Simulation summary

formula & case & theory & remark & result \\
\hline
bare Ru(0001) & reaction AlMe3 → AlMe2* + Me* (AlMe3 = trimethylaluminium) at a full inhibitor layer of (dimethylamino)trimethylsilane (bound by SiMe3(NMe2) → SiC5H14N* + ½ H2; 1.9 per nm²), 1.57 nm² cell, gas at 10 Pa & transition-state theory on rev-vdW-DF2//r2SCAN+rVV10 & not checked against measurements; from a constrained structure, not a true saddle; other bonds change too; the inhibitors move aside, over an unknown barrier; the top may be a constrained point on the way into the layer; with estimated vibrations & Arrhenius activation energy for reaction from the adsorbed state (250 °C) 0.52 eV; log10 of the first-order rate constant for reaction of the adsorbed species, in s⁻¹, at 250 °C 8.5; log10 k_r (reverse reaction, k_r in s⁻¹) at 250 °C 0.6; lg(r_f / s⁻¹) per site, reverse reaction excluded, T = 250 °C 0.6 \\
hydroxylated monoclinic ZrO2(-111), with 4.5 bridging OH per nm², carrying the product of O-H* + MoO2Cl2 → O-MoO2Cl* + HCl & reaction MoO2Cl* + H2 → MoHO2* + HCl, supercell area 1.33 nm², p_gas = 10 Pa & transition-state theory on r2SCAN+rVV10 & not checked against measurements; the precursor's own reaction is doubtful & Arrhenius activation energy for reaction from the adsorbed state (250 °C) 1.68 eV; log10 of the forward prefactor in s⁻¹ at 250 °C, with the adsorbed state as the initial state 11.7; log10 of the first-order rate constant for reaction of the adsorbed species, in s⁻¹, at 250 °C -4.5; log10 k_r (reverse reaction, k_r in s⁻¹) at 250 °C 11.0; E_a for desorption of the gaseous product (Arrhenius, 250 °C) 0.18 eV; log10 of the pre-exponential of the product desorption step in s⁻¹ at 250 °C 14.7 \\
OH-terminated amorphous Al2O3 (7.2 OH nm⁻²) & reaction O-H* + Zr(NMe2)4 → O-Zr(NMe2)3* + HNMe2 (Zr(NMe2)4 = tetrakis(dimethylamido)zirconium), supercell area 1.11 nm², p_gas = 10 Pa & transition-state theory on r2SCAN+rVV10 & this method missed its lab check on sticking probabilities; crowded by its periodic images; includes a surface proton's move; one patch of a glass that a learned potential made; the slab has a lower form & Arrhenius activation energy for reaction from the adsorbed state (250 °C) 0.08 eV; log10 of the forward prefactor in s⁻¹ at 250 °C, with the adsorbed state as the initial state 11.7; log10 of the first-order rate constant for reaction of the adsorbed species, in s⁻¹, at 250 °C 10.9 \\
a-Si3N4 surface bearing 4.3 NH2 groups and 4.3 NH groups per nm² & reaction N-H* + HfCl4 → N-HfCl3* + HCl at a full inhibitor layer of butanoic acid (bound by nPrCOOH + NH2* → C4H7O2* + NH3; 4.3 per nm²), supercell area 1.16 nm², p_gas = 10 Pa & transition-state theory on rev-vdW-DF2//r2SCAN+rVV10 & not checked against measurements; from a constrained structure, not a true saddle; its edge-sharing tetrahedra may be unusually reactive; one patch of a glass that a learned potential made; the slab has a lower form; the true top may be higher; with estimated vibrations & Arrhenius activation energy for reaction from the adsorbed state (250 °C) 1.37 eV; log10 of the first-order rate constant for reaction of the adsorbed species, in s⁻¹, at 250 °C -0.1; log10 of the reaction probability per surface collision at 250 °C -10.4 \\
clean (110) surface of molybdenum & reaction Mo(NtBu)2(NMe2)2 → Mo(NtBu)2(NMe2)* + NMe2* (Mo(NtBu)2(NMe2)2 = bis(tert-butylimido)bis(dimethylamido)molybdenum) at a full inhibitor layer of trimethoxy(propyl)silane (bound by Si(nPr)(OMe)3 → SiC5H13O2* + CH2O* + ½ H2; 2.0 per nm²), supercell area 1.54 nm², p_gas = 10 Pa & transition-state theory on r2SCAN+rVV10 & not checked against measurements; the inhibitors move aside, over an unknown barrier; with estimated vibrations & Arrhenius activation energy for reaction from the adsorbed state (250 °C) 2.53 eV; log10 of the forward prefactor in s⁻¹ at 250 °C, with the adsorbed state as the initial state 8.5; log10 of the first-order rate constant for reaction of the adsorbed species, in s⁻¹, at 250 °C -15.9; lg(r_f / s⁻¹) per site, reverse reaction excluded, T = 250 °C -24.0 \\
amorphous WO3 with 4.1 OH/nm² (model of the native oxide on W) & reaction O-H* + HfCpCl3 → O-Hf(C5H5)Cl2* + HCl (HfCpCl3 = trichloro(cyclopentadienyl)hafnium), supercell area 1.46 nm², p_gas = 10 Pa & transition-state theory on ωB97M-V//r2SCAN+rVV10 & r2SCAN+rVV10 missed its lab check on sticking probabilities; a lower path may exist; one patch of a glass that a learned potential made & Arrhenius activation energy for reaction from the adsorbed state (250 °C) 0.65 eV; log10 of the first-order rate constant for reaction of the adsorbed species, in s⁻¹, at 250 °C 5.2; log10 k_r (reverse reaction, k_r in s⁻¹) at 250 °C 10.6; log10 of the reaction probability per surface collision at 250 °C -1.4 \\
OH-terminated amorphous SiO2 (4.1 OH nm⁻²) & reaction O-H* + MoCl5 → O-MoCl4* + HCl at a full inhibitor layer of pivalic acid (bound by tBuCOOH + OH* → C5H9O2* + H2O; 2.8 per nm²), less one molecule per cell,, supercell area 1.45 nm², p_gas = 10 Pa & transition-state theory on HSE06-D3(BJ)//r2SCAN+rVV10 & not checked against measurements; one patch of a glass that a learned potential made; the slab has a lower form; with estimated vibrations & Arrhenius activation energy for reaction from the adsorbed state (400 °C) 1.13 eV; log10 of the first-order rate constant for reaction of the adsorbed species, in s⁻¹, at 400 °C 4.7; log10 k_r (reverse reaction, k_r in s⁻¹) at 400 °C 8.1; log10 of the reaction probability per surface collision at 400 °C -4.5 \\
clean (110) surface of tungsten & reaction MoF6 → MoF5* + F* at a full inhibitor layer of pyridine (bound by pyridine → C5H4N* + ½ H2; 4.7 per nm²), less one molecule per cell,, supercell area 1.48 nm², p_gas = 10 Pa & transition-state theory on r2SCAN+rVV10 & not checked against measurements; from a constrained structure, not a true saddle; the adsorbed precursor is ionized, so this holds only at about one per cell; the inhibitors move aside, over an unknown barrier; the rate leaves out the wait in a deeper state, so may be far too fast; the top may be a constrained point on the way into the layer; with estimated vibrations & Arrhenius activation energy for reaction from the adsorbed state (400 °C) 0.05 eV; log10 of the forward prefactor in s⁻¹ at 400 °C, with the adsorbed state as the initial state 12.2; log10 of the first-order rate constant for reaction of the adsorbed species, in s⁻¹, at 400 °C 11.8 \\
TiN(111) + 1 ML O (next-layer N sites) + 1/3 ML H (on O) & reaction O-H* + Mo(cht)(CO)3 → O-Mo(CO)3(cht·H)* (Mo(cht)(CO)3 = tricarbonyl(cycloheptatriene)molybdenum), supercell area 0.93 nm², p_gas = 10 Pa & transition-state theory on rev-vdW-DF2//r2SCAN+rVV10 & this method missed its lab check on sticking probabilities; a higher saddle may lie on the way; a lower path may exist; crowded by its periodic images; with estimated vibrations & Arrhenius activation energy for reaction from the adsorbed state (250 °C) 1.28 eV; log10 of the first-order rate constant for reaction of the adsorbed species, in s⁻¹, at 250 °C 1.0; lg(r_f / s⁻¹) per site, reverse reaction excluded, T = 250 °C -6.2 \\
amorphous Ta2O5 with 4.7 OH per nm² & reaction C5H13O2Si* + H2 → C5H14O2Si + H* at a full inhibitor layer of trimethoxy(propyl)silane (bound by Si(nPr)(OMe)3 + H* → SiC5H13O2* + CH4O; 1.6 per nm²), 1.27 nm² cell, gas at 10 Pa & transition-state theory on r2SCAN+rVV10 & this method missed its lab check on layers' densities and losses; one patch of a glass that a learned potential made; the slab has a lower form & Arrhenius activation energy for reaction from the adsorbed state (250 °C) 2.31 eV; log10 of the forward prefactor in s⁻¹ at 250 °C, with the adsorbed state as the initial state 11.2; log10 of the first-order rate constant for reaction of the adsorbed species, in s⁻¹, at 250 °C -11.0; log10 k_r (reverse reaction, k_r in s⁻¹) at 250 °C 3.5; E_a for desorption of the gaseous product (Arrhenius, 250 °C) 1.07 eV; log10 of the pre-exponential of the product desorption step in s⁻¹ at 250 °C 19.1 \\
H-capped silicon (100)-(2×1) surface, one H on each atom of the dimers & reaction Si-H* + Hf(NEtMe)4 → Si-Hf(NEtMe)3* + HNEtMe (Hf(NEtMe)4 = tetrakis(ethylmethylamido)hafnium), supercell area 1.18 nm², p_gas = 10 Pa & transition-state theory on HSE06-D3(BJ)//r2SCAN+rVV10 & r2SCAN+rVV10 missed its lab check on sticking probabilities; crowded by its periodic images & Arrhenius activation energy for reaction from the adsorbed state (250 °C) 0.55 eV; log10 of the first-order rate constant for reaction of the adsorbed species, in s⁻¹, at 250 °C 7.5; log10 of the reaction probability per surface collision at 250 °C -4.0 \\
amorphous TiO2 with 4.1 OH per nm², carrying the product of O-H* + MoF6 → O-MoF5* + HF (with that O pulled off the surface in the product's settled form) & reaction MoOF5* + H2 → MoHOF4* + HF, 1.46 nm² cell, gas at 10 Pa & transition-state theory on optB88-vdW//r2SCAN+rVV10 & not checked against measurements; one patch of a glass that a learned potential made; the adsorbed and transition states count from slightly different forms of the surface; the precursor's own reaction is doubtful; the reference surface relaxed to a lower form; the surface rearranged as it relaxed & Arrhenius activation energy for reaction from the adsorbed state (250 °C) 1.55 eV; log10 of the first-order rate constant for reaction of the adsorbed species, in s⁻¹, at 250 °C -5.6 \\
OH-terminated amorphous HfO2 (6.7 OH nm⁻²) & reaction C3H9OSi* + H2 → C3H10OSi + H* at a full inhibitor layer of (dimethylamino)trimethylsilane (bound by SiMe3(NMe2) + H* → SiC3H9* + C2H7N; 2.5 per nm²), supercell area 1.19 nm², p_gas = 10 Pa & transition-state theory on HSE06-D3(BJ)//r2SCAN+rVV10 & r2SCAN+rVV10 missed its lab check on layers' densities and losses; one patch of a glass that a learned potential made & Arrhenius activation energy for reaction from the adsorbed state (250 °C) 1.66 eV; log10 of the first-order rate constant for reaction of the adsorbed species, in s⁻¹, at 250 °C -5.7; log10 k_r (reverse reaction, k_r in s⁻¹) at 250 °C 12.1; log10 of the reaction probability per surface collision at 250 °C -18.4 \\
amorphous InGaZnO4 with 6.9 OH per nm² & reaction O-H* + HfCl4 → O-HfCl3* + HCl at a full inhibitor layer of aniline (bound by aniline + OH* → C6H6N* + H2O; 4.3 per nm²), less one molecule per cell,, 1.16 nm² cell, gas at 10 Pa & transition-state theory on rev-vdW-DF2//r2SCAN+rVV10 & not checked against measurements; from a constrained structure, not a true saddle; one patch of a glass that a learned potential made; the slab has a lower form; with estimated vibrations & Arrhenius activation energy for reaction from the adsorbed state (250 °C) 0.90 eV; log10 of the first-order rate constant for reaction of the adsorbed species, in s⁻¹, at 250 °C 4.4; log10 of the reaction probability per surface collision at 250 °C -4.6 \\